Simulation summary

intermetallic ZnIn14Sn (P4/mmm) by r²SCAN => absorption cross section per unit volume of a small sphere in water from 400 to 700 nm 3.5 μm²/μm³, absorption cross section per unit volume of a small sphere in water from 700 to 1350 nm 1.0 μm²/μm³
intermetallic ZrIn3 (I4/mmm) by r²SCAN => absorption cross section per unit volume of a small sphere in water from 400 to 700 nm 9.6 μm²/μm³, absorption cross section per unit volume of a small sphere in water from 700 to 1350 nm 3.3 μm²/μm³
Y3Sb2S (Immm) by r2SCAN+rVV10 => absorption cross section per unit volume of a small sphere in water from 400 to 700 nm 12 μm²/μm³, absorption cross section per unit volume of a small sphere in water from 700 to 1350 nm 13 μm²/μm³
Y3GeS2 (P-3m1) by r²SCAN => absorption cross section per unit volume of a small sphere in water from 400 to 700 nm 20 μm²/μm³, absorption cross section per unit volume of a small sphere in water from 700 to 1350 nm 13 μm²/μm³